[r²SCAN+U] Na2SrNpF8 in #119: depth of the other spin channel's band edge below the valence band maximum = 1.95 eV, energy of the other spin channel's band edge above the conduction band minimum = 1.00 eV
[r²SCAN+U] Sr2FeMoO6 in P21/c: depth of the other spin channel's band edge below the valence band maximum = 1.15 eV, energy of the other spin channel's band edge above the conduction band minimum = 1.39 eV
[r²SCAN+U] Rb2MnU3O11 in #167: depth of the other spin channel's band edge below the valence band maximum = 0.43 eV, energy of the other spin channel's band edge above the conduction band minimum = 0.04 eV
[r²SCAN+U] KCeIn2Br6 in #146: depth of the other spin channel's band edge below the valence band maximum = 0.24 eV, energy of the other spin channel's band edge above the conduction band minimum = 0.85 eV
[r2SCAN] PdGaTeO6 in #15: depth of the other spin channel's band edge below the valence band maximum = 0.38 eV, energy of the other spin channel's band edge above the conduction band minimum = 0.21 eV
[r²SCAN+rVV10] KRuCl4 in #2: depth of the other spin channel's band edge below the valence band maximum = 0.31 eV, energy of the other spin channel's band edge above the conduction band minimum = 1.37 eV
[r²SCAN+rVV10] KTlPaCl6 in #163: depth of the other spin channel's band edge below the valence band maximum = 2.33 eV, energy of the other spin channel's band edge above the conduction band minimum = 0.35 eV
[r²SCAN+U] CrV(PO4)2 in #1: depth of the other spin channel's band edge below the valence band maximum = 0.06 eV, energy of the other spin channel's band edge above the conduction band minimum = 0.09 eV
[r²SCAN+U] Na4CrO4 in #2: depth of the other spin channel's band edge below the valence band maximum = 2.14 eV, energy of the other spin channel's band edge above the conduction band minimum = 0.11 eV
[r²SCAN+U] RaCr(PO4)2 in #12: depth of the other spin channel's band edge below the valence band maximum = 0.45 eV, energy of the other spin channel's band edge above the conduction band minimum = 2.33 eV
[r²SCAN+U] SrMo(BO3)2 in #148: depth of the other spin channel's band edge below the valence band maximum = 1.36 eV, energy of the other spin channel's band edge above the conduction band minimum = 1.22 eV
[r²SCAN+U] MnFe3Sn2(PO4)6 in #146: depth of the other spin channel's band edge below the valence band maximum = 1.65 eV, energy of the other spin channel's band edge above the conduction band minimum = 0.06 eV